Computed values

Task: estimate the r2SCAN meta-GGA result for TaFeRuPt in Pmmm (remark: metallic, and in good metals electrons carry most of the heat).
Answer: B/G ratio 2.12, longitudinal sound velocity 5.17 km s⁻¹, speed of sound (transverse waves) 2.78 km s⁻¹, average speed of sound 3.11 km s⁻¹, T_Debye 379 K and minimum phonon thermal conductivity 1.0 W/m·K